Simulation summary

zinc blende AlN co-doped with 25% Ca and 12.5% Ta on the cation sites (fully relaxed, single Al30Ca12Ta6N48 SQS) was studied in HSE06 on r2SCAN+rVV10 geometries (remark: not checked against measurements), where its valence-band maximum relative to that of the wurtzite phase, aligned at the anions equals -0.10 eV and its LUMO level relative to the wurtzite phase's LUMO, aligned at the anions equals -0.36 eV.
layered hexagonal GaN alloyed with Y (41.7% of the cation sublattice), flat layers imposed (fully relaxed, single Ga28Y20N48 SQS) was studied in HSE06 on r2SCAN+rVV10 geometries (remark: not checked against measurements), where its valence-band maximum relative to that of the wurtzite phase, aligned at the anions equals 0.59 eV and its LUMO level relative to the wurtzite phase's LUMO, aligned at the anions equals -0.02 eV.
Within HSE06 on r2SCAN+rVV10 geometries, layered hexagonal Al0.67Sc0.33N alloyed with Mg and Hf (8.33% and 8.33% of the cation sublattice, respectively), flat layers imposed (fully relaxed, single Al24Sc16Hf4Mg4N48 SQS) (remark: not checked against measurements) is found to have a valence-band maximum relative to that of the wurtzite phase, aligned at the anions of 0.81 eV and a LUMO level relative to the wurtzite phase's LUMO, aligned at the anions of -0.48 eV.
Within HSE06 on r2SCAN+rVV10 geometries, cubic (B1) Al0.67Sc0.33N with 18.8% Zn on the cation sublattice and 6.25% compensating vacancies on the N sublattice (fully relaxed, single Al23Sc16Zn9N45 SQS) (remark: not checked against measurements) is found to have a valence-band maximum relative to that of the wurtzite phase, aligned at the anions of 0.77 eV and a LUMO level relative to the wurtzite phase's LUMO, aligned at the anions of 0.49 eV.
Within HSE06 on r2SCAN+rVV10 geometries, Al0.75Sc0.25N constrained to the flat-layered hexagonal structure and containing 12.5% Be on a cation basis plus compensating V_N on 4.17% of the N sublattice (fully relaxed, single Al30Sc12Be6N46 SQS) (remark: not checked against measurements) is found to have a valence-band maximum relative to that of the wurtzite phase, aligned at the anions of 0.92 eV and a LUMO level relative to the wurtzite phase's LUMO, aligned at the anions of 0.15 eV.
anion-substituted rock-salt Al0.83Sc0.17N with O on 6.25% of the anion sublattice and compensating vacancies on 2.08% of the cation sublattice (fully relaxed, single Al39Sc8N45O3 SQS) was studied in HSE06 on r2SCAN+rVV10 geometries (remark: not checked against measurements), where its valence-band maximum relative to that of the wurtzite phase, aligned at the anions equals 0.68 eV and its LUMO level relative to the wurtzite phase's LUMO, aligned at the anions equals -0.73 eV.
Within HSE06 on r2SCAN+rVV10 geometries, zb-AlN with 2.08% of the cation sites and 2.08% of the N sites left vacant for charge compensation (no applied stress or strain, modeled with an Al47N47 cell) (remark: not checked against measurements) is found to have a valence-band maximum relative to that of the wurtzite phase, aligned at the anions of 0.30 eV and a LUMO level relative to the wurtzite phase's LUMO, aligned at the anions of -0.67 eV.
B1-phase GaN with Zn occupying 12.5% and Ti occupying 12.5% of cation sites (fully relaxed, single Ga36Zn6Ti6N48 SQS) was studied in HSE06 on r2SCAN+rVV10 geometries (remark: not checked against measurements), where its valence-band maximum relative to that of the wurtzite phase, aligned at the anions equals 0.04 eV and its LUMO level relative to the wurtzite phase's LUMO, aligned at the anions equals -0.05 eV.
layered hexagonal Ga0.75Sc0.25N alloyed with Lu (12.5% of the cation sublattice), flat layers imposed (fully relaxed, single Ga30Sc12Lu6N48 SQS) was studied in HSE06 on r2SCAN+rVV10 geometries (remark: not checked against measurements), where its valence-band maximum relative to that of the wurtzite phase, aligned at the anions equals 0.86 eV and its LUMO level relative to the wurtzite phase's LUMO, aligned at the anions equals -0.06 eV.
zinc blende GaN with Sc on 41.7% of the cation sites (stress-free, one quasi-random Ga28Sc20N48 cell) was studied in HSE06 on r2SCAN+rVV10 geometries (remark: not checked against measurements), where its valence-band maximum relative to that of the wurtzite phase, aligned at the anions equals 0.01 eV and its LUMO level relative to the wurtzite phase's LUMO, aligned at the anions equals 0.34 eV.
vacancy-compensated Ge-doped zinc-blende Al0.75Sc0.25N (Ge on 12.5% and vacancies on 4.17% of cation sites) (fully relaxed, single Al28Sc12Ge6N48 SQS) was studied in HSE06 on r2SCAN+rVV10 geometries (remark: not checked against measurements), where its valence-band maximum relative to that of the wurtzite phase, aligned at the anions equals 0.26 eV and its LUMO level relative to the wurtzite phase's LUMO, aligned at the anions equals -0.67 eV.
zinc blende AlN with Hf on 4.17% of the cation sites and C on 4.17% of the anion sites (stress-free, one quasi-random Al46Hf2C2N46 cell) was studied in HSE06 on r2SCAN+rVV10 geometries (remark: not checked against measurements), where its valence-band maximum relative to that of the wurtzite phase, aligned at the anions equals 0.05 eV and its LUMO level relative to the wurtzite phase's LUMO, aligned at the anions equals -1.09 eV.
Within HSE06 on r2SCAN+rVV10 geometries, B:AlN (layered hexagonal, held planar, 16.7 cat.% B, full dopant columns along [0001]) (no applied stress or strain, modeled with an Al40B8N48 cell) (remark: not checked against measurements) is found to have a valence-band maximum relative to that of the wurtzite phase, aligned at the anions of 2.15 eV and a LUMO level relative to the wurtzite phase's LUMO, aligned at the anions of -0.18 eV.
Within HSE06 on r2SCAN+rVV10 geometries, layered hexagonal GaN alloyed with Mg and Ti (16.7% and 16.7% of the cation sublattice, respectively), flat layers imposed (fully relaxed, single Ga32Mg8Ti8N48 SQS) (remark: not checked against measurements) is found to have a valence-band maximum relative to that of the wurtzite phase, aligned at the anions of 0.33 eV and a LUMO level relative to the wurtzite phase's LUMO, aligned at the anions of -0.34 eV.
rock salt Al0.67Sc0.33N with B on 4.17% of the cation sites (stress-free, one quasi-random Al30Sc16B2N48 cell) was studied in HSE06 on r2SCAN+rVV10 geometries (remark: not checked against measurements), where its valence-band maximum relative to that of the wurtzite phase, aligned at the anions equals 0.62 eV and its LUMO level relative to the wurtzite phase's LUMO, aligned at the anions equals -0.62 eV.
layered hexagonal GaN alloyed with Zn and Zr (4.17% and 4.17% of the cation sublattice, respectively), flat layers imposed (fully relaxed, single Ga44Zn2Zr2N48 SQS) was studied in HSE06 on r2SCAN+rVV10 geometries (remark: not checked against measurements), where its valence-band maximum relative to that of the wurtzite phase, aligned at the anions equals 0.44 eV and its LUMO level relative to the wurtzite phase's LUMO, aligned at the anions equals -0.03 eV.